First-principles data

CaZnOS (P6$_3$mc) by the Wannier-Mott model (on r2SCAN's masses and permittivity) (remark: by the Wannier-Mott model) => calculated electron–hole binding energy counted in the optical gap E$_{opt}$ 0.13 eV